Computed values

Formula  Space group  Case  Functional  Result
Al8C3N4  R-3m  -  r2SCAN+SOC  density of states within about 0.4 eV of the Fermi energy 0.080 states/eV per atom
RhPdCuIn  F-43m  -  GGA-PBEsol  density of states within about 0.4 eV of the Fermi energy 0.351 states/eV per atom
Mn2Pt9Sn  P4/mmm  Ti substituting for Mn, 1 in 4  r²SCAN  density of states within about 0.4 eV of the Fermi energy 0.611 states/eV per atom; spin polarisation of the electronic states near the Fermi level 14.84 %; total magnetization of the cell 14.81 μ_B; largest local magnetic moment (spin contribution) 4.234 μ_B
Cu3Sn  P63/mmc  -  GGA-PBEsol  density of states within about 0.4 eV of the Fermi energy 0.259 states/eV per atom
Pt8PdAl2  P-1  point defect v_Al⁰, 33-atom cell  SOGGA  density of states within about 0.4 eV of the Fermi energy 0.832 states/eV per atom
TiCuAl5  R3m  neutral Cu-on-Al antisite (site 1 of 5), 28-atom cell  HSE06  density of states within about 0.4 eV of the Fermi energy 0.429 states/eV per atom
Ta2NbN3  P-6  Mo substituting for Nb, 1 in 6  r²SCAN  density of states within about 0.4 eV of the Fermi energy 0.179 states/eV per atom
Y4Ag  I4/m  point defect Pb_Ag, 1 in 5  r2SCAN+SOC  density of states within about 0.4 eV of the Fermi energy 1.282 states/eV per atom
SrCa2LaIr  P2/m  point defect Rh_Ir, 1 in 6  GGA-PBEsol  density of states within about 0.4 eV of the Fermi energy 0.761 states/eV per atom
L12 Pt3Ag  -  -  r2SCAN+SOC  density of states within about 0.4 eV of the Fermi energy 0.868 states/eV per atom
Ca2IrPtN2  Pmmm  -  r²SCAN  density of states within about 0.4 eV of the Fermi energy 0.290 states/eV per atom
La2Pd4GaAs3  P-4m2  point defect As_Pd⁰ (site 2 of 3), 30-atom cell  GGA-PBEsol  density of states within about 0.4 eV of the Fermi energy 0.425 states/eV per atom
CaZrIr4Si4  P4/mmm  -  LDA  density of states within about 0.4 eV of the Fermi energy 0.314 states/eV per atom
SnPd15Te16  P-3m1  -  rev-vdW-DF2  density of states within about 0.4 eV of the Fermi energy 0.535 states/eV per atom
NbCo6Al5  Cmmm  neutral Co vacancy (next to 6 Al, 6 Co and 2 Nb), 36-atom cell  SOGGA  density of states within about 0.4 eV of the Fermi energy 0.594 states/eV per atom; spin polarisation of the electronic states near the Fermi level 12.80 %; total magnetization of the cell 3.398 μ_B; largest local magnetic moment (spin contribution) 0.352 μ_B
Y6As3TeS2  C2/m  point defect Te_As⁰ (site 1 of 2), 36-atom cell  HSE06  density of states within about 0.4 eV of the Fermi energy 0.298 states/eV per atom
CoAg  P-3m1  Fe substituting for Co (3-fold site), 25% Fe  PBEsol+SOC  density of states within about 0.4 eV of the Fermi energy 0.998 states/eV per atom; total magnetization of the cell 7.893 μ_B; largest local magnetic moment (spin contribution) 2.699 μ_B; maximum on-site orbital magnetic moment (absolute value) 0.117 μ_B
Au2Cu3AgIn8  P1  -  HSE06  density of states within about 0.4 eV of the Fermi energy 0.316 states/eV per atom
TiIrGe  P-6m2  point defect Ga_Ge, 1 in 12  HISS  density of states within about 0.4 eV of the Fermi energy 0.444 states/eV per atom
Ca2Pt3AgGe4  P-4m2  point defect Pt_Ge⁰ (site 1 of 3), 30-atom cell  GGA-PBEsol  density of states within about 0.4 eV of the Fermi energy 0.472 states/eV per atom
Co2AlSi2  P-3m1  point defect Ga_Si, 1 in 18  HSE06  density of states within about 0.4 eV of the Fermi energy 0.259 states/eV per atom
ScMnFe2C  P4/mmm  point defect P_C, 1 in 8  HSE06  density of states within about 0.4 eV of the Fermi energy 0.312 states/eV per atom; spin polarisation of the electronic states near the Fermi level -27.05 %; total magnetization of the cell 36.61 μ_B; largest local magnetic moment (spin contribution) 3.650 μ_B
6H-BaFeO3  P63/mmc  point defect K_Ba (site 2 of 2), 1 in 6  HSE06  density of states within about 0.4 eV of the Fermi energy 0.103 states/eV per atom; spin polarisation of the electronic states near the Fermi level 86.97 %; total magnetization of the cell 23 μ_B; largest local magnetic moment (spin contribution) 4.068 μ_B
Ru4Cu3Al7  P4/mmm  point defect Ga_Al (site 3 of 4), 7.14% Ga  OFR2  density of states within about 0.4 eV of the Fermi energy 0.329 states/eV per atom
cubic Ti2C  -  point defect La_Ti, 1 in 32  HSE06  density of states within about 0.4 eV of the Fermi energy 0.344 states/eV per atom
PdAu3Ag5Sn3  P3m1  -  r²SCAN  density of states within about 0.4 eV of the Fermi energy 0.327 states/eV per atom
Co3Ni4Cu  P4mm  Pt substituting for Ni (next to 4 Cu and 8 Ni), 6.25% Pt  GGA-PBEsol  density of states within about 0.4 eV of the Fermi energy 1.193 states/eV per atom; spin polarisation of the electronic states near the Fermi level -59.43 %; total magnetization of the cell 28.95 μ_B; largest local magnetic moment (spin contribution) 1.739 μ_B
CaCu2O3  Pmmn  Ge substituting for Cu, 1 in 16  GGA-PBEsol  density of states within about 0.4 eV of the Fermi energy 0.297 states/eV per atom
WSn3S5Se3  Cm  neutral W interstitial, 24-atom cell  rev-vdW-DF2  density of states within about 0.4 eV of the Fermi energy 0.315 states/eV per atom
La6SnP2Se3  P-1  point defect Se_i⁰, 36-atom cell  rMS-RPBEl  density of states within about 0.4 eV of the Fermi energy 0.366 states/eV per atom
ordered Zr0.5Ti0.5TaSi4  Pmm2  -  HISS  density of states within about 0.4 eV of the Fermi energy 0.306 states/eV per atom
ordered Sr0.25Ca0.75Pt2  Cm  -  r2SCAN-L  density of states within about 0.4 eV of the Fermi energy 0.551 states/eV per atom